Calculated properties

HSE06 run on interstitial Zn near the interface of amorphous Al2O3 on amorphous InGa3Zn2O8, 1.6 Å into the amorphous Al2O3 from interface 2, bonded to 4 O at charge +2 (remark: one site in one model; shallow levels aren't counted) finished: stable charge state across the a-InGa3Zn2O8 band gap = 2 e